First-principles data

Within DFT-r2SCAN, the (110) face of Sc₂InAl in Fm3̄m, No. 225 is found to have a surface formation energy of 1.16 J m-2.
The (010) surface of Bi4Te5S in Cm was studied in r2SCAN+rVV10, where its surface formation energy equals 0.57 J m-2.
The (331) face of Ca₆Sn₂NF in Fm3̄m, No. 225 was studied in DFT-r2SCAN (remark: may be polar), where its surface formation energy equals 0.90 J m-2.
Within DFT-r2SCAN, the (112) face of PdCu₅Al₂ in P4̄m2, No. 115 is found to have a surface formation energy of 1.49 J m-2.
Within DFT-r2SCAN, the (110) surface of RbCO2N3 in Pm is found to have a surface formation energy of 0.10 J m-2.
The (101̄0) face of Sr₃Ir(CN)₃ in P6₃/m, No. 176 was studied in DFT-r2SCAN, where its surface formation energy equals 0.57 J m-2.
Within DFT-r2SCAN, the (01-12) surface of Fe7Ni2 in P-3m1 is found to have a surface formation energy of 2.45 J m-2.
The (121) surface of LiLu4Ge4 in Pnma was studied in DFT-r2SCAN, where its surface formation energy equals 1.22 J m-2.
The (0001) face of Sr₂Au₃In₄ in P6̄2m, No. 189 was studied in DFT-r2SCAN, where its surface formation energy equals 0.78 J m-2.
The (110) face of DyCu₄Zn₂ in I4/mmm, No. 139 was studied in DFT-r2SCAN, where its surface formation energy equals 1.37 J m-2.
Within DFT-r2SCAN, the (113) surface of MnCoB in Fmmm is found to have a surface formation energy of 2.32 J m-2.
Within DFT-r2SCAN, the (101̄2) face of YCu₂P₂ in P3̄m1, No. 164 is found to have a surface formation energy of 0.87 J m-2.